Calculated properties

- triclinic Al₄Mo in P1, substitutional Cd on the Al site (Cd_Al) (site 2 of 7), substitution level 1/24: PET-OMat-S (machine-learned potential) substitution energy 1.44 eV
- LaCo5P3 in Cmcm, As substituting for P (6-fold site), 1 in 12: DFT-PBEsol substitution energy 0.90 eV
- tetragonal GeN₄SnZn₂ in I4̄, substitutional In on the Zn site (In_Zn) (site 1 of 2), substitution level 1/8: DFT-PBEsol substitution energy 1.27 eV
- cubic CuIrMo₆ in Pm3̄, substitutional Pt on the Cu site (Pt_Cu), substitution level 1/4: hybrid DFT (HSE06) substitution energy -1.23 eV
- monoclinic As₅Ga₅InP in P2, substitutional Se on the As site (Se_As) (site 3 of 3), substitution level 1/10: MACE-MPA-0+D3(BJ) (machine-learned potential) substitution energy -0.31 eV
- YSi2 in P6/mmm, Li substituting for Si, 1 in 16: PET-OMAD-S (machine-learned potential) substitution energy -0.79 eV
- monoclinic B₂Ca₃PdPt₆ in C2/m, substitutional Al on the Pt site (Al_Pt), substitution level 1/18: DFT (r2SCAN) substitution energy 0.50 eV
- cubic Mg₂Si (magnesium silicide) in Fm3̄m, substitutional Ir on the Mg site (Ir_Mg), substitution level 1/32: DFT-PBEsol (remark: doubtful) substitution energy 1.22 eV
- Sr3NBi in Pm-3m, Si substituting for N, 1 in 7: DFT-PBEsol substitution energy 3.46 eV
- Ba2Se3S in P1, P substituting for Se (site 2 of 3), 1 in 18: hybrid DFT (HSE06) substitution energy 1.44 eV
- rhombohedral ordered InP₀.₅As₀.₅ in R3m, substitutional S on the P site (S_P) (site 1 of 4), substitution level 1/12: TM (remark: doubtful: it includes the strain energy of another functional's geometry) substitution energy 0.06 eV
- 5H-AlCaSi in P6̄m2, substitutional Sn on the Si site (Sn_Si) (site 3 of 3), substitution level 1/20: DFT-PBEsol substitution energy 0.19 eV
- InAl2As3 in Pmn21, Sn substituting for In, 1 in 4: SevenNet-l3i5 (machine-learned potential) substitution energy 0.57 eV
- orthorhombic Al₃Ta₅ in Cmmm, substitutional Si on the Al site (Si_Al) (next to 4 Al and 8 Ta), substitution level 1/12: hybrid DFT (HSE06) substitution energy -0.25 eV
- trigonal Sn₇Ti₁₀ in P3̄1m, substitutional Sc on the Ti site (Sc_Ti) (14-fold site), substitution level 1/20: DFT (r2SCAN) substitution energy -0.10 eV
- MgCdHg6S8 in P-42m, Se substituting for S (next to 1 Cd and 3 Hg), 1 in 16: PET-MAD-S 1.6 (machine-learned potential) substitution energy 0.03 eV